{"formula": "(2×1)-reconstructed Si(100) surface with one Si–OH and one Si–H per dimer, all Si–OH on the same side of the row", "case": "C atom (in C4H12NSi; bonded to 2 H, N and C; one of 2 alike) of the adsorbed product of the step O-H* + SiH2(NEt2)2 → O-SiH2(NEt2)* + HNEt2, areal coverage of 0.85 per square nanometer", "xc": "PBEsol ΔSCF on r²SCAN+rVV10 geometries", "remark": "its lab check passed, but had no case like this; the surface is metastable, as it has a lower form; the product may have lower forms", "C 1s BE (vs. E_vac of the adsorbate-free surface, one-point calibration to experiment) [eV]": 290.57}
{"formula": "H-terminated Ge(100)-(2×1) (one H per dimer atom)", "case": "C atom (in C9H17N2Zr; bonded to 3 H and N; one of 4 alike) of the adsorbed product of the step Ge-H* + ZrCp(NMe2)3 → Ge-Zr(C5H5)(NMe2)2* + HNMe2, areal coverage of 0.78 per square nanometer", "xc": "r²SCAN ΔSCF on r²SCAN+rVV10 geometries", "remark": "its lab check passed, but had no case like this; the product may have lower forms", "C 1s BE (vs. E_vac of the adsorbate-free surface, one-point calibration to experiment) [eV]": 290.51}
{"formula": "clean AlN(10-10)", "case": "C atom (in C2H6N; bonded to 3 H and N; C-N 1.46 Å) of reacted W(NtBu)2(NMe2)2 (split into C10H24N3W (on Al and N) and C2H6N (on Al)), areal coverage of 0.59 per square nanometer", "xc": "HSE06 ΔSCF on r²SCAN+rVV10 geometries", "remark": "its lab check passed, but had no case like this; other products may be lower", "C 1s BE (vs. E_vac of the adsorbate-free surface, one-point calibration to experiment) [eV]": 289.78}
{"formula": "hydroxylated α-Al2O3(0001) surface with 5.1 terminal and 5.1 bridging OH groups per nm²", "case": "C atom (in C4H13N2Si; bonded to 3 H and N; one of 4 alike) of the adsorbed product of the step O-H* + SiH(NMe2)3 → O-SiH(NMe2)2* + HNMe2, areal coverage of 0.73 per square nanometer", "xc": "HSE06 ΔSCF on r²SCAN+rVV10 geometries", "remark": "its lab check passed, but had no case like this; the product may have lower forms", "C 1s BE (vs. E_vac of the adsorbate-free surface, one-point calibration to experiment) [eV]": 290.74}
{"formula": "(-111) face of monoclinic-phase HfO2 hydroxylated to 2.3 terminal and 2.3 bridging OH nm⁻² with 2.3 coadsorbed H2O nm⁻²", "case": "C atom (in C4F5; bonded to 2 C and F; C-C 1.35 to 1.43 Å, C-F 1.37 Å) of reacted hexafluorobutadiene (split into F (on Hf) and C4F5 (on O)), areal coverage of 0.76 per square nanometer", "xc": "PBEsol ΔSCF on r²SCAN+rVV10 geometries", "remark": "its lab check passed, but had no case like this; other products may be lower", "C 1s BE (vs. E_vac of the adsorbate-free surface, one-point calibration to experiment) [eV]": 291.39}
{"formula": "clean GaN(10-10)", "case": "C atom (in C6O5W; bonded to W, and to N of the surface) of reacted W(CO)6 (split into C6O5W (on Ga and N) and O (on Ga)), areal coverage of 1.01 per square nanometer", "xc": "HSE06 ΔSCF on r²SCAN+rVV10 geometries", "remark": "its lab check passed, but had no case like this; other products may be lower; less sure, as electrons probably drifted into a level that the hole pulls down", "C 1s BE (vs. E_vac of the adsorbate-free surface, one-point calibration to experiment) [eV]": 290.54}
{"formula": "hydroxylated monoclinic ZrO2(-111), with 4.5 bridging OH per nm²", "case": "C atom (bonded to 3 H and C; one of 2 alike) of intact adsorbed AlMe2(OiPr), coverage 0.75 per nm²", "xc": "PBEsol ΔSCF on r²SCAN+rVV10 geometries", "remark": "its lab check passed, but had no case like this; a bond of the surface opens", "C 1s BE (vs. E_vac of the adsorbate-free surface, one-point calibration to experiment) [eV]": 289.27}
{"formula": "(101) face of alpha-cristobalite SiO2 carrying 4.9 hydroxyls per square nanometre as single silanols", "case": "C atom (in C4H10AlO3; bonded to 2 H, O and C) of the adsorbed product of the step O-AlEt2* + O3 → O-AlEt(OOOEt)* (earlier: AlEt3 monomer binds at O-H and loses Et as C2H6), areal coverage of 0.61 per square nanometer", "xc": "PBEsol ΔSCF on r²SCAN+rVV10 geometries", "remark": "its lab check passed, but had no case like this; the product may have lower forms", "C 1s BE (vs. E_vac of the adsorbate-free surface, one-point calibration to experiment) [eV]": 291.32}